DFT results

vanadium diarsenide in C2/m by DFT-r2SCAN → average V-site bond length (11 nearest neighbors) 2.738 Å